| Crystal | Symmetry | Case | Functional | Remark | Result |
|---|---|---|---|---|---|
| Ge3Si3N8 | P3 | Al substituting for Ge (site 1 of 2), 1 in 6 | PBEsol | - | ΔE_sub -0.75 eV |
| Sc₄ZrCu₅(1 1 0) surface | P4/mmm | 9.0 Å slab | HSE06 | doubtful: it includes the strain energy of another functional's geometry | surface formation energy 1.41 J/m² |
| Mg6GaSn | P4/mmm | neutral Mg vacancy (next to 4 Ga and 8 Mg), 32-atom cell | r2SCAN+D3(BJ) | - | electronic DOS in a window of about ±0.4 eV centered on the Fermi energy 0.359 states/eV per atom |
| Co₅Pd₃ | I4/mmm | - | PBEsol+DMFT | - | long-time d-shell moment in the paramagnet (maximum over sites) 1.624 Bohr magnetons; max. d-shell μ_inst 1.895 Bohr magnetons |
| ZnCd₄S₄Se | P1 | - | WC | doubtful: it includes the strain energy of another functional's geometry | enthalpy of formation -0.64 eV/atom |
| Y₃RhGa₃Sn₂(101̄0) surface | P6̄2m | 18.6 Å slab | r2SCAN | - | surface formation energy 0.87 J/m² |
| In₂Al | Fddd | neutral In vacancy (VIn) (13-fold site), 36-site supercell | r2SCAN | - | mean outward relaxation of the nearest neighbours around the defect -0.046 angstrom; largest host-atom relaxation distance 0.202 angstrom |
| Hf₃Si₂(1 0 1) surface | P4/mbm | 9.6 Å slab | HSE06 | doubtful: it includes the strain energy of another functional's geometry | surface formation energy 2.53 J/m² |